DFT results

crystal	space group	system	theory	E_surf [J/m^2]
BiIn2O3F3	P-1	(100) surface	r2SCAN meta-GGA	0.72
orthorhombic yttrium silicide Y2Si3(010) surface	Immm, #71	-	r2SCAN+rVV10	0.47
γ-Nb4N3(001) surface	I4/mmm, #139	-	r2SCAN meta-GGA	1.83
HfRuIrIn	F-43m	(100) surface	r2SCAN meta-GGA	2.48